Calculated properties

Mg₂HgSe₂Te (Cmc2₁, No. 36) was studied in LAK, where its reciprocal of the direction-averaged inverse hole effective mass equals 0.511 m0.

Within r²SCAN, AgBC4N4 (P-43m) (-1.6% uniaxial strain along [001]) (remark: doubtful) is found to have a reciprocal of the direction-averaged inverse hole effective mass of 4.537 m0.

Cd₂SSe (P3m1, No. 156) (+3.38% shear strain between [11-20] and [1-100]) was studied in r²SCAN, where its reciprocal of the direction-averaged inverse hole effective mass equals 0.347 m0, its total energy per atom referenced to zero strain equals 1.478 meV per atom and its τ_shear equals 0.511 GPa.

Within TPSS, CdZnGeSe₄ (I4̄, No. 82) (-4.5% biaxial strain in the (001) plane) (remark: doubtful) is found to have a reciprocal of the direction-averaged inverse hole effective mass of 0.721 m0.

Within GLLB-SC, C₄H₆Cl₁₀Si₄ (P1̄, No. 2) is found to have a reciprocal of the direction-averaged inverse hole effective mass of 2.774 m0.

Within PBEsol, In₂Ga₃P₅ (Cm, No. 8) (+2.4% uniaxial strain along [010]) is found to have a reciprocal of the direction-averaged inverse hole effective mass of 0.181 m0, a total energy per atom referenced to zero strain of 4.152 meV per atom and a uniaxial tensile stress (negative in compression) of 2.542 GPa.

Ba₂OTe (P4/nmm, No. 129) (-3% biaxial strain in the (001) plane, other dimensions held) was studied in PBEsol, where its reciprocal of the direction-averaged inverse hole effective mass equals 0.420 m0, its optical transition energy (median) equals 5.317 eV, its total energy per atom referenced to zero strain equals 21.26 meV per atom and its average in-plane stress (σ_xx + σ_yy)/2 (tensile > 0) equals -3.804 GPa.

CsCl-type caesium bromide (-2.4% biaxial strain in the (110) plane) was studied in LDA, where its reciprocal of the direction-averaged inverse hole effective mass equals 0.888 m0, its total energy per atom referenced to zero strain equals 5.989 meV per atom and its average in-plane stress (σ_xx + σ_yy)/2 (tensile > 0) equals -1.208 GPa.